First-principles data

Calculations on BiGa2AlN4 (I-4, No. 82) with DFT-PBEsol yield a directional harmonic mean hole mass ⟨1/m_h*⟩⁻¹ of 1.225 m_e.
Experimentally, ZnSe (F-43m) has a band gap of 2.7 eV (p-type). With LC-ωPBE, we obtain for ZnSe (P6_3mc, No. 186) a calculated bandgap of 6.90 eV.
Calculations on HfWO4 (I4_1md, No. 109) (on the lattice of IrWO4) with DFT (r2SCAN) yield a mean nearest-neighbour (NN) spacing of 1.956 Å and an average distance from the Hf site to its 6 nearest neighbors of 2.067 Å.
With DFT (r2SCAN), we obtain for TiWPt2Al4 (Pmm2, No. 25) (-1% biaxial strain in the (001) plane) a mean density of states in a window of roughly ±0.2 eV centred on E_F of 0.457 states/eV per atom, an E(ε) − E(0) of 2.910 meV per atom and an average in-plane stress (tensile positive) of -3.116 GPa.
Calculations on PbHgSe2 (I-42d) with hybrid DFT (HSE06) yield an average volume per atom of 34.6 Å^3/atom.
With DFT-PBEsol, we obtain for Li3AcSb2 (P-3m1, No. 164) a crystallographic density D_x of 5.736 g/cm3, a mean nearest-neighbour (NN) spacing of 2.896 Å, a cell parameter a of 4.657 Å, a c of 7.574 Å and an average distance from the Sb site to its 4 nearest neighbors of 2.796 Å.
With TPSS, we obtain for Rb3ReH6 (Fm-3m) a net magnetization of 0.20 Bohr magnetons per atom.
Calculations on V5Pt3 (P-4m2) with PET-MAD-S 1.6 (machine-learned potential) yield a second-order elastic constant C44 of 42.11 GPa, a polycrystalline Poisson's ratio ν (Hill average) of 0.359, a polycrystalline longitudinal sound velocity of 5.027 km s⁻¹, a transverse sound velocity v_t of the polycrystalline aggregate of 2.354 km s⁻¹ and a θ_D from the mean sound velocity of 327.6 K.
With DFT-PBEsol, we obtain for Ti2Al3Co3 (R-3m) a modulus of rigidity (Hill average) of 92.07 GPa, a Hill-averaged Young's modulus of 230.9 GPa, a second-order elastic constant C11 of 292.0 GPa, a second-order elastic constant C12 of 82.92 GPa, a second-order elastic constant C13 of 85.14 GPa and a second-order elastic constant C33 of 317.4 GPa.
Calculations on Pb2Cr3As2O2 (I-4m2, No. 119) with DFT (r2SCAN) yield a net magnetization of 0.36 Bohr magnetons per atom.
With DFT-PBEsol, we obtain for MgHg2S3 (Cm, No. 8) (Imm2 order) an average volume per atom of 24.4 Å^3/atom.
With PBEsol+D3(BJ), we obtain for AlSb (P6_3/mmc, No. 194) (remark: doubtful: it includes the strain energy of another functional's geometry) a structural energy difference relative to the Cm form of -151.5 meV per atom.
Calculations on C18H4I4N4S4 (P-1) with rVV10 yield a formation enthalpy of 0.08 eV/atom.
With PBEsol+DMFT, we obtain for Hf2V3N5 (P-6m2, No. 187) a highest long-lived on-site d-electron moment in the paramagnetic (PM) phase of 0.131 μ_B, an instantaneous d-shell moment (maximum over sites) of 1.675 μ_B and a mass enhancement factor of 1.127.
With TPSS, we obtain for Zr2Si (Pnma, No. 62) a mean density of states in a window of roughly ±0.4 eV centred on E_F of 0.978 states/eV per atom.
Calculations on Zr3TiC2Sn2 (P3m1) (+3.6% uniaxial strain along [11-20], other dimensions held) with optB86b-vdW yield a mean density of states in a window of roughly ±0.2 eV centred on E_F of 0.458 states/eV per atom.